Calculated properties

Within RPBE, an ordered substitutional alloy with Ge occupying 1/16 of the Ru sites in Ru (P6_3/mmc, hexagonal) (Ru15Ge (P-6m2), uncharged cell, stretched in the [0001] direction with all other strains free to relax) is found to have a true tensile stress (at 12.5% tensile strain) of 29.4 GPa, a true tensile stress (at 13.8% tensile strain) of 28.7 GPa and a true tensile stress (at 15% tensile strain) of 28.0 GPa.
An ordered substitutional alloy with V occupying 1/16 of the W sites in W (Im-3m, cubic) (W15V (Pm-3m), neutral cell, [100] uniaxial tension with lateral and shear stresses relaxed) was studied in DFT (r2SCAN), where its true tensile stress (at 15% tensile strain) equals 32.7 GPa, its true tensile stress (at 17.5% tensile strain) equals 33.1 GPa, its true tensile stress (at 18.8% tensile strain) equals 32.8 GPa and its true tensile stress (at 20% tensile strain) equals 31.9 GPa.